DFT results

PBE run on cubic BaO3Zr (Pm-3m, #221) finished: unit cell dimension a = 4.228 Å, mass density = 6.075 g/cm³, average nearest-neighbor distance = 2.289 Å, distance from oxygen to the closest atom in its first coordination shell = 2.114 Å, longest O–neighbour distance in the first coordination sphere = 2.114 Å; vs experiment: a = 4.193 Å (cubic perovskite), density 6.24 g/cm³ (cubic perovskite)
PBEsol run on monoclinic As2GaIn4Sb3 (Cm, #8), -0.75% equibiaxial strain in (100) finished: unit cell dimension a = 14.68 Å, unit cell dimension b = 4.411 Å, cell parameter along the c axis = 10.77 Å, mass density = 5.691 g/cm³, average nearest-neighbor distance = 2.619 Å, distance from antimony to the closest atom in its first coordination shell = 2.639 Å
PBEsol run on rhombohedral HfNSiZr (R3m, #160) finished: unit cell dimension a = 3.222 Å, cell parameter along the c axis = 20.00 Å, mass density = 8.640 g/cm³, average nearest-neighbor distance = 2.365 Å
PBEsol run on LaY3O6 (R3), +2.4% biaxial strain in the (0001) plane finished: unit cell dimension a = 5.999 Å, cell parameter along the c axis = 14.65 Å, mass density = 5.474 g/cm³, average nearest-neighbor distance = 2.273 Å, distance from yttrium to the closest atom in its first coordination shell = 2.253 Å, longest Y–neighbour distance in the first coordination sphere = 2.343 Å